Computed values

| Crystal | Space group | Method | Remark | Energy difference ΔE with respect to the I-43d phase [meV/atom] |
|---|---|---|---|---|
| β-Ga | - | PET-OMat-S (machine-learned potential) | doubtful: it relaxed to a cell whose proportions differ from the given one's by over 8% | -17.34 |
| γ-Ge3N4 | Fd-3m, #227 | PET-OMAD-S (machine-learned potential) | - | 1.36 |
| γ-N4Si3 | Fd-3m, #227 | PET-MAD-S 1.6 (machine-learned potential) | - | 67.90 |
| P4Si3 | P63/m, #176 | DFT (LDA) | doubtful: it includes the strain energy of another functional's geometry | 59.65 |